First-principles data

## Ru(0001)-(2×2)-O (hcp hollow, 1/4 ML), band of the antisymmetric Ru-O stretch of O bonded to four Ru (the lower in wavenumber of 2 such; one mode per cell) at the reacting site after the step RuCp2 → Ru(C5H5)* + C5H5*, supercell cross-section 1.0 nm²
GGA-PBEsol results
remark: the product may have lower forms
mean bond distance of the stretching bonds: 2.046 Å

## OH-terminated α-cristobalite SiO<sub>2</sub>(101) with 4.9 single Si-OH groups per nm², band of the O-H stretch of OH bonded to Si (2 modes per cell) at the reacting site after the step Ga-O-H* + HfCl4 → Ga-O-HfCl3* + HCl (earlier: GaMe3 binds at O-H and loses Me as CH4, then H2O replaces the grafted group's Me with OH, releasing CH4 (twice)), supercell cross-section 1.6 nm²
rev-vdW-DF2 results
remark: the product may have lower forms
mean bond distance of the stretching bonds: 0.973 Å

## amorphous InGaZnO<sub>4</sub> with a surface OH density of 6.9 nm⁻², band of the Ga-O stretch of O bonded to Ga and Mo (mixed with the Mo-O stretch of O bonded to Ga and Mo; one mode per cell) at the reacting site after the step O-MoO2Cl* + H2O → O-MoO2(OH)* + HCl (earlier: MoO2Cl2 binds at O-H and loses Cl as HCl), supercell cross-section 1.2 nm²
r2SCAN+rVV10 results
remark: one small patch, and a learned potential made the glass; the product may have lower forms
mean bond distance of the stretching bonds: 1.844 Å
longitudinal Cartesian force constant between the bonded atoms: 11.7 eV/Å²
contribution of the assigned motion to the band: 76 %

## Si(100)-(2×1) with coadsorbed NH<sub>2</sub> and H (one pair per dimer, all NH<sub>2</sub> along one edge of the dimer row), band of the Si-N stretch of NH2 bonded to Hf and Si (one mode per cell) at the reacting site after the step N-H* + Hf(NEtMe)4 → N-Hf(NEtMe)3* + HNEtMe, supercell cross-section 1.2 nm²
rev-vdW-DF2 results
remark: the product may have lower forms
mean bond distance of the stretching bonds: 1.812 Å

## β-Si3N4(0001) with 6.0 NH2 and 6.0 NH per nm², band of the N-H stretch of hydrogen-bonded NH2 bonded to Si (the lower in wavenumber of 2 such; one mode per cell) at the reacting site before the step N-Hf(NH2)(NMe2)2* + NH3 → N-Hf(NH2)2(NMe2)* + HNMe2 (earlier: Hf(NMe2)4 binds at N-H and loses NMe2 as HNMe2, then NH3 replaces the grafted group's NMe2 with NH2, releasing HNMe2), 1.5 nm² cell
rev-vdW-DF2 results
mean bond distance of the stretching bonds: 1.035 Å

## clean Mo(110) surface, band of the O-C stretch of CH3 bonded to O (one mode per cell) at the reacting site before the step OMe* + H* → MeOH (earlier: MeOH dissociates at a bond to H), supercell cross-section 1.1 nm²
r2SCAN+rVV10 results
mean bond distance of the stretching bonds: 1.437 Å
longitudinal Cartesian force constant between the bonded atoms: 17.6 eV/Å²

## hydroxylated hexagonal La2O3(0001), with 10.0 OH per nm², band of the O-H stretch of hydrogen-bonded OH bonded to two La (one mode per cell) at the reacting site before the step O-H* + MoO2Cl2 → O-MoO2Cl* + HCl, 1.2 nm² cell
GGA-PBEsol results
remark: one of several forms of this termination
mean bond distance of the stretching bonds: 0.985 Å

## bare m-HfO<sub>2</sub>(-111), band of the antisymmetric N-C stretch of CH3 bonded to N (mixed with the rock of CH3 bonded to N; the higher in wavenumber of 2 such; one mode per cell) at the reacting site after the step SiMe2(NMe2)2 → SiMe2(NMe2)* + NMe2*, supercell cross-section 1.3 nm²
r2SCAN+rVV10 results
remark: the product may have lower forms
mean bond distance of the stretching bonds: 1.448 Å
longitudinal Cartesian force constant between the bonded atoms: 19.7 eV/Å²
contribution of the assigned motion to the band: 65 %